| Formula | Symmetry | System | Method | Volume [Å³/atom] |
|---|---|---|---|---|
| Ge$_{7}$Si$_{4}$Sn | P1, No. 1 | -0.8% biaxial strain in the (001) plane | MACE-MPA-0 (machine-learned potential) | 22.9 |